| crystal | space group | theory | remark | ΔE_mix vs. Fm-3m CaF2 and Fm-3m ZnF2 [meV/atom] |
|---|---|---|---|---|
| calcium zinc fluoride (CaZn3F8) | Pm-3m | PBE+D3(BJ) | doubtful: it includes the strain energy of another functional's geometry | 26.50 |